We ran PBE on the (010) Ge₂N₄Si surface (P2₁/m) (7.5 Å slab) and found that its calculated minimum direct band gap is 1.017 eV.